DFT results

When ZrW3C4 (R-3m, #166) is calculated with PBEsol, the energy of formation is -0.14 eV per atom.
When Ti3Mo5CN7 (Cm, #8) (+3.6% (010) biaxial strain, out-of-plane dimension fixed) is calculated with PBE, the density of states within about 0.4 eV of the Fermi level is 0.422 states/eV per atom, the energy relative to the unstrained cell is 58.69 meV/atom and the mean in-plane stress, positive in tension is 24.22 GPa.